Computed values

crystal	system	functional	deformation energy of the substrate [eV]	E<sub>def</sub>(adsorbate) [eV]	adsorbate-slab interaction energy, excluding deformation energies [eV]	E<sub>ads</sub>,nl (nonlocal dispersion part of the adsorption energy) [eV]
C<sub>2</sub>H<sub>6</sub> on a (2×2)-O overlayer at hcp hollows on Ru(0001), θ_O = 1/4 ML	adsorbed without dissociation, 0.99/nm²	r2SCAN+rVV10	0.02	0.05	-0.60	-0.27